harmonic transition-state theory on RPBE//rev-vdW-DF2 gives the reaction NiCl2* → NiCl* + Cl* on Si-terminated NiSi2(111) precovered with 15.6 Si per nm² (1.15 nm² cell) (remark: an adsorbed state may be short-lived) a log10(k_rev/s⁻¹) at 300 °C, per site at unit coverages of 8.6.
rev-vdW-DF2 gives the dissociation of adsorbed CH₃CH₂I into adsorbed CH₃CHI and H on Cl-precovered Mo(110) (8.9 Cl atoms per nm²) (A = 1.12 nm²) (remark: not checked against measurements; the layer rearranges into a higher form than its reference, and a lower one may exist) a reaction energy at infinite separation of the adsorbed species of 1.43 eV.
RPBE//rev-vdW-DF2 gives CH3 adsorbed on Ni-terminated δ-Ni2Si(100) (axes b < a < c) precovered with 22.9 Ni per nm² (A = 1.05 nm²) (remark: the same calculation in rev-vdW-DF2 missed its lab check on clean surfaces) a ΔE_ads (negative for stable adsorption) of -1.86 eV and a change in adsorption energy relative to the clean surface (positive = weaker binding) of -0.22 eV.
HSE predicts that Pd replacing Zr (PdZr) in monoclinic zirconium(IV) oxide (#14) (total magnetic moment 1 μB for q = -1 and 0 μB for q = -2, metastable configuration at q = -2) has a configuration coordinate displacement ΔQ for the -1/-2 transition of 2.15 amu^½ Å and a maximum atomic displacement between charge states -1 and -2 of 0.28 Å.
RPBE//r²SCAN+rVV10 predicts that the reaction O-SbCl2* + H → O-SbCl* + HCl (ligand's removal by a hydrogen atom; following O-H* + SbCl3 → O-SbCl2* + HCl; the grafted Sb is bonded to one O of the surface) on hydroxylated α-cristobalite SiO₂(101) with 4.9 single silanols per nm² (surface supercell of 1.63 nm²) (remark: not checked against measurements) has an energy of adsorption before reaction, with negative values for bound states of 0.08 eV, a net reaction energy including product desorption, from separated reactants to separated products of -0.90 eV, an E(separated products, best site found) − E(separated reactants) of -1.04 eV, a reaction energy ΔE, separated reactants → adsorbed products (before desorption) of -0.99 eV and an energy cost of desorbing the gaseous product from the surface of 0.08 eV.
DD-PBE0 on HSE06 geometries predicts that H at an interstitial site neighboring Ti replacing Al (Hᵢ–Ti_Al) in aluminium nitride (charge +1, spin 1/2, about Cs symmetry, nucleus: Al with 4 N at 1.89 to 1.90 Å, 3.2 Å from the atom with the most spin, mean of 2 alike) (remark: this charge is never the stable one) has a ²⁷Al CQ of 1.40 MHz and a N↑ − N↓ in the atom's Voronoi cell of 0.003 electrons.
binary-encounter-Bethe (BEB) theory on G0W0 levels//ωB97X-D3(BJ) gives gaseous Cu(acac)(PMe3) (name: (acetylacetonato)(trimethylphosphine)copper) (remark: not checked against measurements) a total electron-impact ionization cross section at 50 eV of 31.4 Å², a total electron-impact ionization cross section at 70 eV of 33.7 Å², a total electron-impact ionization cross section at 100 eV of 33.4 Å², a total electron-impact ionization cross section at 200 eV of 27.7 Å², a total electron-impact ionization cross section at 500 eV of 17.1 Å² and a total electron-impact ionization cross section at 1000 eV of 10.6 Å².
GGA-PBEsol predicts that niobium(III) nitride (#225) (under [210] uniaxial tensile stress) (remark: the same calculation in r2SCAN missed its lab check; in r2SCAN the structure is unstable, or nearly so, even before it's strained; earlier instabilities weren't tested) has an ideal tensile strength (first maximum of the true stress) of 16.9 GPa.
PBEsol on HSE06 geometries gives Li replacing Ga neighboring Cl replacing O (LiGa–ClO) in beta-gallium sesquioxide (charge 0, spin 1/2, on the Ga site with 4 O at a mean 1.84 Å and the O site with 3 Ga at a mean 1.91 Å, about C1 symmetry, nucleus: Ga with 4 O at 1.83 to 1.86 Å, 3.22 Å from the atom with the most spin) (remark: the isotropic part lacks core polarization) a Fermi contact term for ⁶⁹Ga of -22.7 MHz and an anisotropic part (A∥ − a_iso)/2 of the ⁶⁹Ga hyperfine interaction of 0.71 MHz.
DD-PBE0 on HSE06 geometries gives P replacing Si neighboring P replacing Si (PSi–PSi) in zircon (ZrSiO₄) (charge +1, spin 1/2, about Cs symmetry, nucleus: Zr with 8 O at 2.18 to 2.37 Å, with the most spin) (remark: hardly checked against measurements for such a metal; this charge is never the stable one; the orbital term is left out, and may be large; the isotropic part lacks core polarization) a ⁹¹Zr dipolar hyperfine term T (A∥ = a_iso + 2T) of 27.9 MHz.
r²SCAN on HSE06 geometries gives Li at an interstitial site neighboring Ti replacing Hf (Liᵢ–Ti_Hf) in monoclinic hafnium(IV) oxide (#14) (0 charge state, S = 1/2, symmetry close to C1) a total spin population on the Hf atoms of 0.03 electrons, a total spin population on the Li atoms of 0.04 electrons, a total spin population on the O atoms of 0.08 electrons and a total spin population on the Ti atoms of 0.86 electrons.
one-shot HSE06 on r²SCAN+rVV10 orbitals and geometries gives a free-standing (100) film of 6 cation layers cut from β (C2/m) Ga2O3 (indexed on a 12.2 × 3.0 × 5.8 Å cell, 2×1 cell, bare, doped with 2 Zn for Ga and 1 O vacancy per 35 Å² cell, dopants in the outermost cation layer) (remark: not checked against measurements) a solution energy (taking up wurtzite ZnO and giving off β-Ga2O3) of 0.390 eV per Zn.
r²SCAN on HSE06 geometries gives Zn replacing Sn neighboring N replacing O (ZnSn–NO) in cassiterite (tin(IV) oxide) (charge -2, spin 1/2, about C2v symmetry, nucleus: Sn with 6 O at 2.02 to 2.07 Å, 4.72 Å from the atom with the most spin) (remark: the isotropic part lacks core polarization) an isotropic component of the tin-119 hyperfine tensor of 55.8 MHz and an A_dip(¹¹⁹Sn) (A∥ = A_iso + 2A_dip) of 0.88 MHz.
binary-encounter-Bethe (BEB) theory on G0W0 levels//ωB97X-D3(BJ) predicts that gaseous Al(vinyl)2 (name: divinylaluminium) (remark: not checked against measurements) has a total electron-impact ionization cross section at 50 eV of 14.0 Å², a total electron-impact ionization cross section at 70 eV of 14.3 Å², a total electron-impact ionization cross section at 100 eV of 13.5 Å², a total electron-impact ionization cross section at 200 eV of 10.2 Å², a total electron-impact ionization cross section at 500 eV of 5.82 Å² and a total electron-impact ionization cross section at 1000 eV of 3.48 Å².
RPBE//rev-vdW-DF2 gives SiH3 adsorbed on Si-terminated IrSi(011) (axes b < a < c) precovered with 2.5 CH2CHCH2 per nm² (A = 1.57 nm²) (remark: the same calculation in rev-vdW-DF2 missed its lab check on clean surfaces) an E_f (vs. SiH₄(g), H₂(g)) of -0.76 eV.
ωB97M-V/SMD//B3LYP-D4 gives the intermediate in the aqueous cleavage of the In-As bond of In(OH)2(H2O)-AsH2 (a cluster model of InAs) by OH⁻ (2 further explicit waters, etchant at 1 mol/L, hydrolysis; at this point: with the bond broken and no new group other than water on the metal) a Wiberg bond index of the In–As bond to the leaving group of 0.06, a partial charge on the central In from IAO population analysis of 1.57 e and a leaving-arsenic IAO charge of -0.65 e.
LDA on r²SCAN+rVV10 geometries gives a freestanding HfO₂ membrane with (100) faces and 6 cation layers, derived from the polar oIII polymorph (Pca2_1) (polarization axis c, 1×2 in-plane supercell, no surface passivation, 2 Hf replaced by In plus 1 O vacancy per 51 Å², substitution in the cation layer nearest the surface) (remark: the same calculation in r2SCAN+rVV10 missed its lab check; the doped film is only metastable; the doped film is only metastable with the dopants in the middle; includes a rearrangement of a face with the dopants in the middle) an E_seg of In from mid-film, negative = favorable of -0.795 eV per In.
DD-PBE0 on HSE06 geometries gives F replacing O neighboring Al replacing La (FO–AlLa) in hexagonal lanthanum sesquioxide (charge 0, spin 1/2, on the O site with 6 La at a mean 2.73 Å, about C1 symmetry, nucleus: F with 5 La at 2.56 to 2.91 Å and 1 O at 2.94 Å, part of the defect, 2.72 Å from the atom with the most spin) (remark: the cell is far too small for this state) a ¹⁹F isotropic hyperfine interaction A_iso of 5.65 MHz, an axial component b of the fluorine-19 hyperfine interaction (A∥ = a_iso + 2b) of 0.40 MHz and a N↑ − N↓ in the atom's Voronoi cell of 0.002 electrons.
r²SCAN predicts that an O atom (bonded to 1 Ga and 2 Zn; to 1 In, 1 Ga and 2 Zn without the defect; 1.82 Å from the defect) at interstitial H (charge -1; as a hydroxyl; nearest metals Zn at 2.6 Å, Zn at 2.6 Å, Zn at 2.6 Å, Ga at 2.7 Å and Zn at 2.7 Å) in amorphous In-Ga-Zn oxide (In:Ga:Zn = 1:3:6) (remark: such values missed their lab check; a learned potential made the glass; metals trap two of the electrons, and in HSE06 such forms are almost never as stable as charge +1; includes a lasting rearrangement of the glass) has a C_Q(¹⁷O) of 4.55 MHz and an EFG tensor asymmetry of 0.26.
rev-vdW-DF2 predicts that H in place of one Cu atom 1.2 Å below the Cu(110) surface (H sits at the side of the vacancy, whose formation is included) (remark: metastable, as a structure with a displaced host atom lies lower) has a vertical offset of H above the highest atoms of the clean substrate of 0.30 Å, a H displacement from the ideal lattice site of 2.10 Å, a shortest d(H–Cu) of 1.74 Å, a Bader charge of the hydrogen atom of -0.25 e and a maximum host-atom displacement Δr_max of 0.18 Å.
RPBE on rescaled r²SCAN geometries predicts that Ar at a vacancy trap on the Ni sublattice of trinickel silicide (#221) (remark: not checked against measurements; the lowest interstitial has a host atom off its site, which may take a high barrier to reach; in the undisturbed crystal it would dissolve less, bind to vacancies more strongly and perhaps move faster; the small cell strains the interstitial, raising its energy) has a log₁₀(N_vac/N_host) for a trapped Ar fraction of 0.5 at T = 100 °C of -54.0, a log₁₀(N_vac/N_host) for a trapped Ar fraction of 0.5 at T = 400 °C of -29.6 and a log₁₀(N_vac/N_host) for a trapped Ar fraction of 0.5 at T = 800 °C of -18.3.
r²SCAN predicts that Bi replacing C (BiC) in Ti₂AlC (#194) has a net Bader charge of bismuth of -0.98 e, a magnetic moment on the Bi atom of 0 μB, an Ω_rel of 29.4 Å3, a minimum Bi-Ti distance of 2.49 Å and a minimum Bi-C distance of 3.10 Å.
r²SCAN+rVV10 predicts that the ligand transfer F* + NbCl5 → Cl* + NbFCl4, which hands Cl to a top Al atom (originally bonded to 6 F) on α-AlF3(01-12) at its sixfold site (1.92 nm² cell) has a ZPE(TS) − ZPE(adsorbed state) of -0.01 eV, a zero-point correction to the apparent activation barrier, measured from the separated reactants of 0.02 eV, a ZPVE correction to the adsorption energy before reaction of 0.03 eV and a ZPE correction to the reaction energy (separated reactants → separated products) of -0.01 eV.
ωB97X-D3(BJ) predicts that the transition state of the gas-phase silylation Rh(Me-amd)(CO)2 + Si2H6 → Rh(SiH3)(CO)2 + SiH3N(C(CH3)(NCH3))(CH3) (singlet path, step 1 of 2; Me-amd: N,N'-dimethylacetamidinate) has an imaginary frequency magnitude of 199 cm⁻¹, a bond length d_Rh–Si of the additional bond between the two reacting species of 2.76 Å, a Mayer bond order (MBO) of the additional Rh–Si bond linking the reactants of 0.28 and a q_Hirshfeld (first reactant fragment) of 0.17 e.